Formula & Symmetry & System & Functional & Result \\
\hline
GaP & F-43m & interstitial Cu at the Ga core of the 30° Shockley partial, Burgers vector 1/6⟨112⟩, line along ⟨110⟩, glide plane (111), core structure: glide set, with its core atoms paired along the line, one defect per 15.4 Å of line & r²SCAN & shortest interatomic distance to Cu at the core in charge state +1 2.36 Å; Löwdin Q(Cu), core site, charge state +1 0.74 e; distance from the dislocation core center to the most stable site, q = +1 0.3 Å; Voronoi excess volume, before segregation, of its most favourable core site at charge +1 3.5 % \\
CdTe & F-43m & Cu interstitial at the perfect screw (0°) dislocation, Burgers vector 1/2⟨110⟩, line along ⟨110⟩, core structure: shuffle set, in the middle of a six-membered ring, one defect per 18.5 Å of line & r²SCAN & nearest-neighbour distance of Cu in the bulk, charge state +1 2.64 Å; net charge on the copper atom from Löwdin population analysis, for the bulk defect with total charge +1 0.50 e \\